First-principles data

- γ-Ca₂SiO₄, Si(2p) photoemission peak, reference: silicon, in space group 227: r²SCAN binding energy from the valence band top 98.91 eV, binding energy shift 0.12 eV, initial state part of the shift -2.13 eV, screening part of the shift 2.26 eV